formula  case  theory  remark  core-level C 1s binding-energy shift (relative to C bonded to H, O and 2 C in gaseous VO(OiPr)3) [eV]  initial-state part of the C 1s shift (relative to C bonded to H, O and 2 C in gaseous VO(OiPr)3) [eV]  final-state (screening) part of the C 1s shift (relative to C bonded to H, O and 2 C in gaseous VO(OiPr)3) [eV]
amorphous SiO2 with 4.1 OH per nm²  C atom (in C3H7O2V; bonded to H, O and 2 C) of the adsorbed product of the step O-H* + O-VO(OiPr)2* → (O)2VO(OiPr)* + iPrOH (earlier: VO(OiPr)3 binds at O-H and loses OiPr as iPrOH), coverage 0.69 per nm²  r2SCAN ΔSCF on r2SCAN+rVV10 geometries  not checked against measurements; one small patch, and a learned potential made the glass; the surface is metastable, as it has a lower form; the product may have lower forms  0.56  1.02  -0.46